DFT results

Crystal & Space group & Functional & Result \\
\hline
Li$_2$FrTe$_2$ & P4/nmm & r2SCAN+rVV10 & volume 29.9 A^3/atom \\
Ag$_2$LaSr & Amm2 & DFT-r2SCAN & average partial charge on strontium by Bader partitioning 1.29 e; average partial charge on lanthanum by Bader partitioning 1.28 e; average partial charge on silver by Bader partitioning -1.29 e \\
TaFr$_2$Te$_3$O$_{12}$ & R-3m & DFT-r2SCAN & minimum Te–O interatomic distance 1.94 Å; minimum Ta–O interatomic distance 1.98 Å; minimum Fr–O interatomic distance 3.20 Å \\
Mg3Ga & P63/mmc & DFT-r2SCAN & average Bader volume per Mg atom 9.5 Å^3; average Bader volume per Ga atom 51.5 Å^3 \\